At the DFT-r2SCAN level, Ba2O(SeO4) in C2/m shows a density of 4.82 g/cc, a formation energy with respect to competing phases of 6 meV/atom and a cohesive energy Ec of 4.69 eV/atom.
According to r2SCAN+U, MnPdO4 in P2/m has a density of 6.33 g/cc and a formation energy with respect to competing phases of 29 meV/atom.
According to r2SCAN+rVV10, AgSbTe in Pnma has a density of 6.06 g/cc, a formation energy with respect to competing phases of 64 meV/atom, a cohesive energy Ec of 2.84 eV/atom and an electronic DOS g(EF) of 0.08 per eV per atom.
At the DFT-r2SCAN level, Ti2NbPd in Fm-3m shows a density of 7.66 g/cc, a formation energy with respect to competing phases of 92 meV/atom, a cohesive energy Ec of 5.22 eV/atom and an electronic DOS g(EF) of 1.06 per eV per atom.
At the DFT-r2SCAN level, TiV2C3 in C2/m shows a density of 5.55 g/cc, a formation energy with respect to competing phases of 44 meV/atom, a cohesive energy Ec of 6.83 eV/atom and an electronic DOS g(EF) of 0.46 per eV per atom.
At the DFT-r2SCAN level, HfZn3 in Pm-3m (no spin) shows a density of 9.74 g/cc, a cohesive energy Ec of 2.91 eV/atom and an electronic DOS g(EF) of 0.57 per eV per atom.
According to DFT-PBEsol, NaPt6Ge4 in P-6m2 has a density of 13.86 g/cc, a formation energy with respect to competing phases of 9 meV/atom and an electronic DOS g(EF) of 0.27 per eV per atom.
At the r2SCAN+rVV10 level, Al5As3Se3 in Pmm2 shows a density of 3.79 g/cc, a formation energy with respect to competing phases of 8 meV/atom and a cohesive energy Ec of 4.05 eV/atom.
According to r2SCAN+D4, P4S6 in P2_1/m has a density of 2.20 g/cc and a formation energy with respect to competing phases of 15 meV/atom.
According to DFT-r2SCAN, Zn2GeS4 in I-4 has a density of 3.81 g/cc, a formation energy with respect to competing phases of 19 meV/atom and a cohesive energy Ec of 3.38 eV/atom.
According to DFT-r2SCAN, Ti7Ni3 in P6_3mc has a density of 5.46 g/cc, a formation energy with respect to competing phases of 60 meV/atom, a cohesive energy Ec of 4.87 eV/atom and an electronic DOS g(EF) of 1.09 per eV per atom. In experiments on Ti7Ni3 (amorphous), the density is 5.54 g/cm³.
At the DFT-r2SCAN level, cubic K2Sn2O3 shows a density of 4.13 g/cc, a formation energy with respect to competing phases of -54 meV/atom and a cohesive energy Ec of 3.98 eV/atom. In the lab, K2Sn2O3 (rhombohedral, R-3m) shows a density of 3.98 g/cm³.
At the r2SCAN+U level, NiC2O4 in P21/c shows a density of 3.54 g/cc and a formation energy with respect to competing phases of 88 meV/atom.
According to DFT-r2SCAN, BaAuP in P6_3/mmc has a density of 7.84 g/cc, a formation energy with respect to competing phases of -71 meV/atom, a cohesive energy Ec of 3.98 eV/atom and an electronic DOS g(EF) of 0.07 per eV per atom.
At the DFT-r2SCAN level, LaPtSb in F-43m shows a density of 9.46 g/cc, a formation energy with respect to competing phases of 43 meV/atom and a cohesive energy Ec of 5.35 eV/atom.
According to DFT-r2SCAN, ordered GeTe0.5Se0.5 in R-3m has a density of 5.99 g/cc, a formation energy with respect to competing phases of 97 meV/atom and a cohesive energy Ec of 3.19 eV/atom.
At the DFT-r2SCAN level, Ag2MgSiSe3S in P1 shows a density of 4.61 g/cc and a cohesive energy Ec of 3.49 eV/atom.
According to r2SCAN+rVV10, ZrSe3 in P2_1/m has a density of 5.66 g/cc, a formation energy with respect to competing phases of -62 meV/atom and a cohesive energy Ec of 4.76 eV/atom.
At the DFT-r2SCAN level, KVN2 in Fd-3m shows a density of 2.84 g/cc and a cohesive energy Ec of 4.68 eV/atom.
According to DFT-r2SCAN, NaMgAs in F-43m has a density of 2.96 g/cc, a formation energy with respect to competing phases of 83 meV/atom and a cohesive energy Ec of 2.59 eV/atom.
According to DFT-r2SCAN, monoclinic Pt3Si has a density of 17.10 g/cc, a formation energy with respect to competing phases of 72 meV/atom, a cohesive energy Ec of 5.96 eV/atom and an electronic DOS g(EF) of 0.16 per eV per atom. In the lab, it shows a density of 17.56 g/cm³ (α, low-temperature, GePt3 type).
At the DFT-r2SCAN level, Sr6Ni in Cmcm shows a density of 2.89 g/cc, a cohesive energy Ec of 2.20 eV/atom and an electronic DOS g(EF) of 0.46 per eV per atom.
According to DFT-r2SCAN, AgMg2AlSe4 in Pmn2_1 has a density of 4.06 g/cc, a formation energy with respect to competing phases of -1 meV/atom and a cohesive energy Ec of 3.61 eV/atom.
At the DFT-r2SCAN level, CuInSe2 in Pna2_1 (no spin) shows a density of 5.68 g/cc and a cohesive energy Ec of 3.39 eV/atom. Measurements on CuInSe2 (I-42d) find a cohesive energy of 3.239 eV per atom (mass spectrometry). Measurements on CuInSe2 (chalcopyrite, I-42d) find a density of 5.77 g/cm³.
At the DFT-r2SCAN level, Sc3As2 in Pnma shows a density of 4.60 g/cc, a formation energy with respect to competing phases of 9 meV/atom, a cohesive energy Ec of 4.88 eV/atom and an electronic DOS g(EF) of 0.64 per eV per atom.
At the DFT-r2SCAN level, dhcp FeH shows a density of 6.90 g/cc, a formation energy with respect to competing phases of 71 meV/atom, a cohesive energy Ec of 3.43 eV/atom and an electronic DOS g(EF) of 0.47 per eV per atom.
According to r2SCAN+U+rVV10, lepidocrocite (FeO2H) in Cmcm has a density of 4.23 g/cc and a formation energy with respect to competing phases of 61 meV/atom. When it is measured, the density is 4.09 g/cm³ (lepidocrocite (γ), printed as specific gravity).
According to DFT-r2SCAN, half-Heusler TiFeSb has a density of 6.94 g/cc, a formation energy with respect to competing phases of 22 meV/atom, a cohesive energy Ec of 4.32 eV/atom and an electronic DOS g(EF) of 0.40 per eV per atom.
According to r2SCAN+rVV10, PtSnSi in R-3m has a density of 9.68 g/cc, a formation energy with respect to competing phases of 27 meV/atom, a cohesive energy Ec of 5.23 eV/atom and an electronic DOS g(EF) of 0.34 per eV per atom.
According to DFT-r2SCAN, Ca3Pd4Si4 in Immm has a density of 5.50 g/cc, a formation energy with respect to competing phases of 100 meV/atom, a cohesive energy Ec of 4.49 eV/atom and an electronic DOS g(EF) of 0.47 per eV per atom.
According to DFT-r2SCAN, Cu2In2Se3S in C2 has a density of 5.49 g/cc, a formation energy with respect to competing phases of 2 meV/atom and a cohesive energy Ec of 3.47 eV/atom.
According to DFT-r2SCAN, LiC5H3O4N2·H2O in P1 has a density of 1.72 g/cc, a formation energy with respect to competing phases of 81 meV/atom and a cohesive energy Ec of 5.01 eV/atom.